film of CrB(010) on KPrTe<sub>2</sub>(10-11), coincidence cell 2 by r2SCAN+rVV10 -> shortest nearest-neighbor distance across the interface 2.56 Å, interfacial dipole shift 0.877 eV
Si/Si0.125Ge0.78125Sn0.09375 on Si0.6875Ge0.3125(001) by HSE06 + spin-orbit coupling -> conduction band lineup (Si<sub>0.125</sub>Ge<sub>0.78125</sub>Sn<sub>0.09375</sub> measured from Si) 0.457 eV, valence band lineup (Si measured from Si<sub>0.125</sub>Ge<sub>0.78125</sub>Sn<sub>0.09375</sub>) -0.971 eV, calculated energy gap of Si 0.918 eV, calculated energy gap of Si<sub>0.125</sub>Ge<sub>0.78125</sub>Sn<sub>0.09375</sub> 0.404 eV
film of Sr(10-11) on InGaP<sub>2</sub>(112) [zincblende (110)] by r2SCAN+rVV10 -> shortest nearest-neighbor distance across the interface 2.96 Å, interfacial dipole shift -1.79 eV
film of Ta<sub>2</sub>C(0001) on Li<sub>3</sub>Sb(111) by r2SCAN+rVV10 -> shortest nearest-neighbor distance across the interface 2.78 Å, interfacial dipole shift 2.94 eV
film of YSb(100) on Rh(100) by r2SCAN+rVV10 -> ideal work of separation 2.98 J/m², shortest nearest-neighbor distance across the interface 2.64 Å, Φ(YSb) − Φ(Rh) -1.06 eV
film of RuAl(110) on Sr<sub>2</sub>TiO<sub>4</sub>(001) by r2SCAN+rVV10 (remark: this method failed a lab check: work of separation) -> ideal work of separation 0.985 J/m²
film of Cu<sub>2</sub>GeTe<sub>3</sub>(010) on InTaO<sub>4</sub>(110) by r2SCAN+rVV10 -> shortest nearest-neighbor distance across the interface 1.97 Å, interfacial dipole shift -0.0985 eV
Sc3ReO [C2/m] by r2SCAN -> mass density 6.91 g/cm3, energy relative to competing phases 21 meV atom⁻¹, cohesive energy E<sub>c</sub> 5.87 eV/atom, density of states at the Fermi energy 0.54 per eV per atom
LuNi<sub>2</sub>B<sub>2</sub>C [I4/mmm, No. 139] by r2SCAN, for its lowest face -> E<sub>surf</sub> 1.79 J/m², work function 4.21 eV
film of Al(111) on ZnGeO<sub>3</sub>(0001), coincidence cell 2 by r2SCAN+rVV10 -> shortest nearest-neighbor distance across the interface 1.86 Å, interfacial dipole shift 0.0803 eV
In(101) on CaWO4(001) (scheelite structure) by r2SCAN+rVV10 with HSE06 band edges -> φ<sub>Bn</sub> 1.02 eV
NbSi<sub>2</sub>/Ge(110) stack by r2SCAN with HSE06 band edges -> φ<sub>Bn</sub> 0.701 eV, φ<sub>Bp</sub> -0.0480 eV
Im-3m Ta(100) on P21/c ZrO2(11-1) by r2SCAN+rVV10 -> shortest nearest-neighbor distance across the interface 2.11 Å, interfacial dipole shift 0.218 eV
film of Hf(0001) on Ho(0001) by r2SCAN+rVV10 -> ideal work of separation 3.02 J/m², shortest nearest-neighbor distance across the interface 3.04 Å, Φ(Hf) − Φ(Ho) 1.28 eV
rhombohedral BaSnF6(01-12) on SiO2(100) (I-42d) by r2SCAN+rVV10 with HSE06 band edges -> valence band lineup (BaSnF<sub>6</sub> measured from SiO<sub>2</sub>) -0.873 eV, conduction band lineup (BaSnF<sub>6</sub> measured from SiO<sub>2</sub>) -0.949 eV
Si<sub>0.8125</sub>Ge<sub>0.1875</sub>–Si<sub>0.375</sub>Ge<sub>0.625</sub> heterointerface on a (001) Si substrate by HSE06 + spin-orbit coupling -> conduction band lineup (Si<sub>0.375</sub>Ge<sub>0.625</sub> measured from Si<sub>0.8125</sub>Ge<sub>0.1875</sub>) 0.171 eV, valence band lineup (Si<sub>0.8125</sub>Ge<sub>0.1875</sub> measured from Si<sub>0.375</sub>Ge<sub>0.625</sub>) -0.459 eV, calculated energy gap of Si<sub>0.8125</sub>Ge<sub>0.1875</sub> 0.980 eV, calculated energy gap of Si<sub>0.375</sub>Ge<sub>0.625</sub> 0.693 eV
vertical MoS<sub>2</sub>/BiClTe heterostructure of monolayers by r2SCAN+rVV10 with HSE06 band edges -> conduction band lineup (MoS<sub>2</sub> measured from BiClTe) 0.293 eV
film of SrCaSi(001) on BAs(110) by r2SCAN+rVV10 -> ideal work of separation 1.03 J/m², shortest nearest-neighbor distance across the interface 2.28 Å, interfacial dipole shift -2.44 eV
MgCl2 on HgI2 by HSE06 with r2SCAN's spin-orbit shift -> calculated energy gap of HgI<sub>2</sub> 2.56 eV, calculated energy gap of MgCl<sub>2</sub> 7.44 eV
W(110)/ML PtTe<sub>2</sub> by r2SCAN+rVV10 (remark: the sheet didn't stay whole) -> energy per unit area to separate the interface into unrelaxed slabs 2.00 J/m², interlayer spacing at the contact 2.49 Å, contact work function 4.89 eV, ΔE<sub>vac</sub> on adding the sheet -0.204 eV
film of Lu<sub>2</sub>Ti<sub>2</sub>O<sub>7</sub>(110) on SnO<sub>2</sub>(110) by r2SCAN+rVV10 -> ideal work of separation 0.947 J/m², shortest nearest-neighbor distance across the interface 2.01 Å, interfacial dipole shift -1.48 eV
Fm-3m Al(110) on I-42d AgAlS2(101) by r2SCAN+rVV10 with HSE06 band edges (remark: this method failed a lab check: a barrier's change between two metals on one substrate) -> φ<sub>Bn</sub> 1.43 eV, φ<sub>Bp</sub> 1.76 eV
film of SrCaSn(100) on Zr<sub>3</sub>GeO<sub>8</sub>(001) by r2SCAN+rVV10 -> ideal work of separation 1.53 J/m², shortest nearest-neighbor distance across the interface 2.18 Å, interfacial dipole shift -2.27 eV
Fe on amorphous HfO2 by r2SCAN (remark: a learned potential made the glass; this method failed a lab check: effective work function on HfO₂) -> effective metal work function 4.15 eV
film of Pt(111) on rhombohedral Al<sub>2</sub>O<sub>3</sub>(0001) by r2SCAN+rVV10 (remark: this method failed a lab check: work of separation) -> ideal work of separation 1.79 J/m²
Zr<sub>2</sub>Ga<sub>3</sub>(100) surface [Fdd2, No. 43] by r2SCAN -> E<sub>vac</sub> − E<sub>F</sub> 3.9 eV
film of NiAl(110) on CaPtO<sub>3</sub>(010) by r2SCAN+rVV10 -> shortest nearest-neighbor distance across the interface 1.74 Å, interfacial dipole shift -1.69 eV
Ti<sub>3</sub>C<sub>2</sub> [P-3m1, No. 164], nonmagnetic calculation by r2SCAN -> V/N 12 A^3/atom
Zn<sub>0.6875</sub>Cd<sub>0.3125</sub>S<sub>0.375</sub>Se<sub>0.4375</sub>Te<sub>0.1875</sub>–Zn<sub>0.5</sub>Cd<sub>0.5</sub>Se heterointerface on a (001) GaAs substrate by HSE06 + spin-orbit coupling -> conduction band lineup (Zn<sub>0.5</sub>Cd<sub>0.5</sub>Se measured from Zn<sub>0.6875</sub>Cd<sub>0.3125</sub>S<sub>0.375</sub>Se<sub>0.4375</sub>Te<sub>0.1875</sub>) -0.217 eV, valence band lineup (Zn<sub>0.6875</sub>Cd<sub>0.3125</sub>S<sub>0.375</sub>Se<sub>0.4375</sub>Te<sub>0.1875</sub> measured from Zn<sub>0.5</sub>Cd<sub>0.5</sub>Se) 0.186 eV, calculated energy gap of Zn<sub>0.6875</sub>Cd<sub>0.3125</sub>S<sub>0.375</sub>Se<sub>0.4375</sub>Te<sub>0.1875</sub> 1.73 eV, calculated energy gap of Zn<sub>0.5</sub>Cd<sub>0.5</sub>Se 1.70 eV
vertical SnO/BiITe heterostructure of monolayers by r2SCAN+rVV10 with HSE06 band edges (remark: this method failed a lab check: barrier for holes) -> valence band lineup (BiITe measured from SnO) 0.364 eV
P42/mnm CrO2(100) on P42/mnm TiO2(100) by r2SCAN+rVV10 (remark: this method failed a lab check: work of separation) -> ideal work of separation 2.55 J/m²
film of CdTe(100) on BaSnO<sub>3</sub>(100) by r2SCAN+rVV10 -> ideal work of separation 0.860 J/m², shortest nearest-neighbor distance across the interface 2.23 Å, interfacial dipole shift 0.650 eV